According to transition-state theory on optB88-vdW//r2SCAN+rVV10 (no better than guessing on published processes), the initial uptake of HfCl4 after the inhibitor (dimethylamino)trimethylsilane (100 Pa; a layer with a one-molecule gap in each cell wherever it stays) on clean (111) surface of copper in comparison with amorphous HfO2 bearing 6.7 OH per square nanometer (precursor partial pressure 10 Pa) (remark: r2SCAN+rVV10 missed its lab check on sticking probabilities; first steps on ideal surfaces, not a film's selectivity; one patch of a glass that a learned potential made; the limits are for a further step that takes 1 s or no time; this approach missed its lab check on selectivity; uptake on HfO2 may be too high) has a lower bound on log10(r_uptake on Cu(111) / r_uptake on HfO2) at 150 °C of -8.1, a lower bound on log10(r_uptake on Cu(111) / r_uptake on HfO2) at 250 °C of -9.6, an upper bound on log10 of the uptake-rate ratio, Cu(111) to HfO2, at 150 °C of 0.0 and an upper bound on log10 of the uptake-rate ratio, Cu(111) to HfO2, at 250 °C of 0.0. At the DFT (PBEsol) level, CrB-type tantalum monoboride (r2SCAN-relaxed structure, c < a < b) shows a specific Sharvin conductance, (111) plane of 0.504 ×10¹⁵ S/m². At the B3LYP-D4/C-PCM level, the first intermediate in the aqueous cleavage of the Sn-O bond of Sn(OH)2F-OSn(OH)3 (a cluster model of SnO2) by HF with H3O⁺ (3 further explicit waters, etchant at 1 mol/L, its parts already together, a path on which the metal first binds the new group; at this point: with the bond whole and a new group other than water on the metal) shows a d(Sn–O) for the bond to the leaving group of 2.101 angstrom. At the r2SCAN meta-GGA level, the Σ25 (430)[001] symmetric tilt grain boundary in CsCl-type NiAl (remark: may depend on the cell's size) shows a largest interstitial site radius, taken to the nearest atomic centre rather than the atom's surface of 2.12 angstrom. At the r2SCAN meta-GGA level, the C_i–C_i defect pair in Mo (molybdenum) (space group Im-3m) (supercell, N_sites = 108) shows a C–C separation in the most stable configuration found of 2.86 angstrom. At the B2GP-PLYP-D3(BJ)//ωB97X-D3(BJ) level, gaseous BMe2Cl (name: chlorodimethylborane) shows a vertical ionization potential of 10.77 eV and an adiabatic ionization energy of 10.27 eV. According to r2SCAN + Boltzmann transport with a constant mean free path, Nb5Ga4 (space group P63/mcm) (after r2SCAN structural relaxation) (remark: this method missed its lab check; the mean Hall coefficient's sign depends on the scattering that is assumed; the bands' parts of the mean Hall coefficient nearly cancel, so unequal scattering could change even its sign) has a 295 K ordinary Hall coeff. (low field, B along a, − for electrons, + for holes) of 5.32 ×10⁻¹⁰ m³/C, a low-field ordinary Hall coefficient RH at 295 K for B ∥ c of -7.89 ×10⁻¹⁰ m³/C and an ordinary Hall effect (OHE) coefficient averaged over orientations at 295 K (weak field, negative for electrons) of 0.916 ×10⁻¹⁰ m³/C. At the ωB97M-V//ωB97X-D3(BJ) level, cleavage of the AlI–O bond in gas-phase AlOI (remark: not checked against measurements) shows a bond dissociation energy at 0 K of 4.28 eV. According to transition-state theory on rev-vdW-DF2//r2SCAN+rVV10, the reaction C2H3O2* → CH3* + CO2 at a full inhibitor layer of acetic acid (bound by AcOH → C2H3O2* + ½ H2; 7.6 per nm²) on bare Ru(0001) (1.57 nm² cell) (remark: r2SCAN+rVV10 missed its lab check on layers' densities and losses; faster ways of decomposing weren't searched; other bonds change too; with estimated vibrations) has a log10(r_net / s⁻¹) per site at 150 °C, competing reactions neglected of -22.6, a log10(r_net / s⁻¹) per site at 250 °C, competing reactions neglected of -15.8, a log10(r_net / s⁻¹) per site at 350 °C, competing reactions neglected of -11.2 and a log10(r_net / s⁻¹) per site at 450 °C, competing reactions neglected of -7.8. According to transition-state theory on RPBE, a single Cu adatom at an A step (with a square microfacet) of fcc Co(111) (remark: the same calculation in r2SCAN+rVV10 missed its lab check on barriers) has a step-edge diffusion hop rate per path along the lower side of the step at 25 °C of 1.8e+08 s⁻¹, a step-edge diffusion hop rate per path along the lower side of the step at 100 °C of 1.3e+09 s⁻¹, a step-edge diffusion hop rate per path along the lower side of the step at 250 °C of 1.3e+10 s⁻¹ and a step-edge diffusion hop rate per path along the lower side of the step at 400 °C of 4.4e+10 s⁻¹. According to r2SCAN+rVV10, a free-standing (-101) film of 8 cation layers cut from monoclinic (P21/c) HfO2 (2×1 cell, bare) (remark: not checked against measurements; the k-mesh can miss a band edge) has an average ionization potential of the two surfaces of 6.89 eV, an E_vac − E_CBM averaged over both faces of 2.36 eV and a calculated energy gap (counting any surface states) of 4.53 eV. At the rev-vdW-DF2 level, CH3CHCH* → CH3CCH* + H* on the Al-terminated RuAl(100) surface shows a C-H bond length in the transition state (breaking bond) of 1.86 angstrom, a modulus of the imaginary harmonic frequency of the transition structure on a rigid slab of 607 cm⁻¹, a q_Bader(ads) at the TS of -2.15 e and a zero-point energy contribution to the forward activation barrier of -0.17 eV. According to PBE0-D3(BJ)//ωB97X-D3(BJ), the Cl⁻ + AlBr2⁺ ion-pair channel of gas-phase AlClBr2 under electron impact (remark: not checked against measurements) has a thermodynamic threshold energy at 0 K of 8.88 eV. According to LAK on r2SCAN geometries, an O atom (bonded to 3 In and 1 Ga; 3.67 Å from the defect) at interstitial H (charge +1; as a hydroxyl; nearest metals Ga at 2.3 Å, Ga at 2.4 Å, Ga at 2.5 Å, In at 3.1 Å and In at 3.2 Å) in indium gallium oxide (amorphous, 1 In per 5 Ga) (remark: such values missed their lab check; a learned potential made the glass) has a NQCC C_Q for ¹⁷O of 2.13 MHz. According to B2GP-PLYP-D3(BJ)//ωB97X-D3(BJ), the gas-phase dissociative electron attachment e⁻ + AuMe2 → AuMe + CH3⁻ (remark: not checked against measurements) has a thermodynamic threshold energy at 0 K of 1.09 eV. According to TASK, Sn substituting for Ga together with added F near the amorphous SiO2/amorphous InGaZnO4 interface (structural model 2) (at a depth of 2.5 Å in amorphous InGaZnO4 from interface 1) (remark: one site in one model; shallow levels aren't counted) has a most stable charge state over the full EF range of the a-InGaZnO4 bandgap of 0.00 e.